compound; system; method; remark; result
amorphous multicomponent oxide with In, Ga and Zn cations in a mole ratio of 1:1:2; "O atom (bonded to 2 In, 1 Ga and 1 Zn; 3.94 Å from the defect) at an O vacancy holding one H (charge +1; as H on metal; the missing O was bonded to 1 In, 1 Ga and 2 Zn; nearest metals Zn at 1.9 Å, Zn at 1.9 Å, In at 2.3 Å, Ga at 2.9 Å and Ga at 3.6 Å)"; HSE06 on r2SCAN geometries; "such values missed their lab check; a learned potential made the glass"; ¹⁷O C_Q -2.63 MHz
amorphous InGaZnO4; "O atom (bonded to 2 In and 2 Ga; 2.55 Å from the defect) at an O vacancy holding two H (charge 0; as two H on metals; the missing O was bonded to 3 In and 1 Zn; nearest metals In at 1.8 Å, Zn at 2.0 Å, In at 2.2 Å, In at 2.6 Å and Ga at 3.5 Å)"; HSE06 on r2SCAN geometries; "such values missed their lab check; a learned potential made the glass; includes a lasting rearrangement of the glass"; ¹⁷O C_Q -1.06 MHz
amorphous oxide of In and Ga in the atomic ratio 3:1; "O atom (bonded to 4 In; 3.67 Å from the defect) at an O vacancy (charge 0; the missing O was bonded to 3 In; nearest metals In at 1.7 Å, In at 2.0 Å, In at 2.1 Å, In at 3.7 Å and In at 3.7 Å)"; LAK on r2SCAN geometries; "such values missed their lab check; a learned potential made the glass; the structure isn't a minimum in HSE06; it may ionize in a larger cell"; ¹⁷O C_Q -2.23 MHz
amorphous multicomponent oxide with In, Ga and Zn cations in a mole ratio of 5:1:6; O atom (bonded to 2 In and 2 Zn at 2.06 to 2.28 Å), pristine, quenched model 3; r2SCAN meta-GGA; "such values missed their lab check; a learned potential made the glass"; "¹⁷O C_Q -2.47 MHz; η_Q 0.62"
amorphous multicomponent oxide with In, Ga and Zn cations in a mole ratio of 1:1:4; "O atom (bonded to 2 Ga and 2 Zn; to 2 Ga and 1 Zn without the defect; 2.93 Å from the defect) at an O vacancy (charge 0; the missing O was bonded to 1 In, 1 Ga and 1 Zn; nearest metals Ga at 1.4 Å, Zn at 1.5 Å, In at 2.8 Å, Ga at 3.3 Å and Zn at 3.5 Å)"; LAK on r2SCAN geometries; "such values missed their lab check; a learned potential made the glass"; ¹⁷O C_Q 3.07 MHz
amorphous multicomponent oxide with In, Ga and Zn cations in a mole ratio of 3:2:1; "O atom (neighbours Ga at 1.89 Å (which has 4 O), In at 2.10 Å (5 O), In at 2.13 Å (4 O); 2.52 Å from the defect) at interstitial H (charge -1; as H on metal; nearest metals Zn at 1.8 Å, In at 1.9 Å, Ga at 2.9 Å, Zn at 3.1 Å and In at 3.1 Å)"; r2SCAN meta-GGA; "such values missed their lab check; a learned potential made the glass; usually not the lowest form at this charge"; "¹⁷O C_Q 5.90 MHz; η_Q 0.28"
a-Ga2O3; O atom (bonded to 3 Ga at 1.87 to 1.91 Å) (the lower in coupling of 2 such), pristine, quenched model 4; LAK on r2SCAN geometries; "such values missed their lab check; a learned potential made the glass"; ¹⁷O C_Q 4.76 MHz
amorphous multicomponent oxide with In, Ga and Zn cations in a mole ratio of 2:1:1; O atom (bonded to 1 In, 1 Ga and 2 Zn at 1.88 to 2.25 Å), pristine, quenched model 3; r2SCAN meta-GGA; "such values missed their lab check; a learned potential made the glass; the sign means little, as η is near 1"; "¹⁷O C_Q -2.48 MHz; η_Q 0.92"
amorphous multicomponent oxide with In, Ga and Zn cations in a mole ratio of 3:1:1; "O atom (neighbours Ga at 1.92 Å (which has 4 O), Ga at 1.97 Å (5 O), In at 2.20 Å (6 O), In at 2.26 Å (5 O); 2.93 Å from the defect) at interstitial H (charge -1; as H on metal; nearest metals In at 1.9 Å, In at 1.9 Å, Ga at 2.7 Å, Zn at 3.0 Å and Zn at 3.0 Å)"; HSE06 on r2SCAN geometries; "such values missed their lab check; a learned potential made the glass; usually not the lowest form at this charge; includes a lasting rearrangement of the glass"; "¹⁷O C_Q -1.97 MHz; η_Q 0.57"
amorphous oxide of In and Zn in the atomic ratio 1:2; "O atom (bonded to 2 In and 2 Zn; 3.72 Å from the defect) at an O vacancy (charge +2; the missing O was bonded to 1 In and 3 Zn; nearest metals Zn at 2.0 Å, Zn at 2.2 Å, In at 2.4 Å, Zn at 2.7 Å and Zn at 3.3 Å)"; r2SCAN meta-GGA; "such values missed their lab check; a learned potential made the glass; includes a lasting rearrangement of the glass"; "¹⁷O C_Q -1.52 MHz; η_Q 0.25"
amorphous multicomponent oxide with In, Ga and Zn cations in a mole ratio of 4:2:3; "O atom (bonded to 1 In, 1 Ga and 2 Zn; 3.91 Å from the defect) at interstitial H (charge +1; as a hydroxyl; nearest metals Zn at 2.4 Å, In at 2.4 Å, In at 2.7 Å, In at 2.8 Å and In at 3.0 Å)"; r2SCAN meta-GGA; "such values missed their lab check; a learned potential made the glass"; "¹⁷O C_Q -2.76 MHz; η_Q 0.39"
amorphous oxide of In and Ga in the atomic ratio 1:2; "O atom (bonded to 3 Ga; 3.26 Å from the defect) at interstitial H (charge -1; as H on metal; nearest metals In at 1.9 Å, In at 1.9 Å, Ga at 2.7 Å, Ga at 2.8 Å and Ga at 3.3 Å)"; LAK on r2SCAN geometries; "such values missed their lab check; a learned potential made the glass; usually not the lowest form at this charge"; ¹⁷O C_Q 6.42 MHz
amorphous oxide of Ga and Zn in the atomic ratio 2:1; "O atom (bonded to 2 Ga and 2 Zn; 2.88 Å from the defect) at an O vacancy holding one H (charge +1; as H on metal; the missing O was bonded to 2 Ga and 1 Zn; nearest metals Ga at 1.8 Å, Zn at 2.0 Å, Ga at 2.5 Å, Zn at 3.1 Å and Ga at 3.3 Å)"; HSE06 on r2SCAN geometries; "such values missed their lab check; a learned potential made the glass"; ¹⁷O C_Q 4.48 MHz
amorphous In-Ga-Zn oxide (In:Ga:Zn = 1:3:6); "O atom (bonded to 2 Ga and 1 Zn; 3.18 Å from the defect) at interstitial H (charge -1; as a hydroxyl; nearest metals Ga at 2.4 Å, Zn at 2.6 Å, In at 2.7 Å, In at 2.7 Å and Zn at 3.0 Å)"; LAK on r2SCAN geometries; "such values missed their lab check; a learned potential made the glass; metals trap two of the electrons, and in HSE06 such forms are almost never as stable as charge +1"; ¹⁷O C_Q 4.44 MHz
amorphous multicomponent oxide with In, Ga and Zn cations in a mole ratio of 4:1:1; "O atom (bonded to 3 In and 1 Ga; 3.82 Å from the defect) at an O vacancy (charge +2; the missing O was bonded to 3 In and 1 Zn; nearest metals In at 2.4 Å, In at 2.4 Å, In at 2.5 Å, Zn at 2.5 Å and Zn at 3.2 Å)"; HSE06 on r2SCAN geometries; "such values missed their lab check; a learned potential made the glass"; ¹⁷O C_Q 2.38 MHz
amorphous In-Ga-Zn oxide (In:Ga:Zn = 10:1:1); O atom (bonded to 3 In and 1 Zn at 2.13 to 2.24 Å), defect-free, quenched sample 2; LAK on r2SCAN geometries; "such values missed their lab check; a learned potential made the glass"; ¹⁷O C_Q 1.37 MHz
amorphous In-Ga-Zn oxide (In:Ga:Zn = 1:3:2); "O atom (bonded to 3 Ga; 2.69 Å from the defect) at an O vacancy holding one H (charge +1; as H on metal; the missing O was bonded to 1 In and 3 Ga; nearest metals Ga at 1.6 Å, Ga at 2.3 Å, In at 2.4 Å, Ga at 2.5 Å and Ga at 3.1 Å)"; HSE06 on r2SCAN geometries; "such values missed their lab check; a learned potential made the glass"; ¹⁷O C_Q 6.41 MHz
amorphous In-Ga oxide (In:Ga = 1:5); O atom (bonded to 1 In and 2 Ga at 1.83 to 2.08 Å), defect-free, quenched sample 1; LAK on r2SCAN geometries; "such values missed their lab check; a learned potential made the glass"; ¹⁷O C_Q 5.21 MHz
amorphous multicomponent oxide with In, Ga and Zn cations in a mole ratio of 2:1:2; "O atom (neighbours Ga at 1.82 Å (which has 4 O), Ga at 1.85 Å (5 O), Zn at 2.10 Å (5 O); 3.34 Å from the defect) at an O vacancy holding one H (charge +1; as H on metal; the missing O was bonded to 2 In and 2 Zn; nearest metals In at 2.1 Å, In at 2.3 Å, Zn at 2.5 Å, Zn at 3.1 Å and In at 3.7 Å)"; HSE06 on r2SCAN geometries; "such values missed their lab check; a learned potential made the glass"; "¹⁷O C_Q 3.96 MHz; η_Q 0.34"
amorphous multicomponent oxide with In, Ga and Zn cations in a mole ratio of 3:1:2; O atom (bonded to 2 In and 2 Zn at 1.98 to 2.26 Å), pristine, quenched model 7; r2SCAN meta-GGA; "such values missed their lab check; a learned potential made the glass"; "¹⁷O C_Q 2.19 MHz; η_Q 0.76"